DFT results

Crystal	Symmetry	Method	Width of hyperbolic range [eV]	Mean interband ε2 from 800 to 2500 nm
YMgPt2	P4/mmm	r²SCAN	0.00	37
monoclinic ordered La3AsTe0.5Se1.5	C2/m	r2SCAN+rVV10	0.00	3.9